Computed values

## HgAl2S4 in Fd-3m
r2SCAN meta-GGA results
conduction-band effective mass: 0.17 m_e

## InGeSbO6 in P312
r2SCAN meta-GGA results
conduction-band effective mass: 0.24 m_e

## CaZn2P2 in P-3m1
r2SCAN meta-GGA results
conduction-band effective mass: 0.34 m_e

## PbSn(BO3)2 in R-3
r2SCAN meta-GGA results
conduction-band effective mass: 0.54 m_e

## LiCrS2 in P-3m1
r2SCAN+rVV10 results
conduction-band effective mass: 1.37 m_e

## ZnGe2Se3 in P3m1
HSE06 with spin-orbit coupling where it matters results
conduction-band effective mass: 0.29 m_e

## IrIBr2 in C2/m
r2SCAN+rVV10 results
conduction-band effective mass: 1.61 m_e

## NaZnP in Pnma
r2SCAN meta-GGA results
conduction-band effective mass: 0.46 m_e